At the r2SCAN level, LiTlZnSe2 in P3m1 shows a hole Fröhlich coupling constant α of 1.45, a Fröhlich polaron binding energy for holes of 26.4 meV, an effective mass of the large hole polaron of 0.422 m0, a ⟨ħω_LO⟩ of 18 meV, an optical dielectric constant entering the Fröhlich polaron model of 6.96 and a static dielectric constant used in the polaron calculation of 15.5. At the r²SCAN+rVV10 level, Ca3PbS4 in Pmmm shows a hole Fröhlich coupling constant α of 1.40, a Fröhlich polaron binding energy for holes of 49.66 meV, an effective mass of the large hole polaron of 0.463 m0, a ⟨ħω_LO⟩ of 35 meV and a static dielectric constant used in the polaron calculation of 18.1.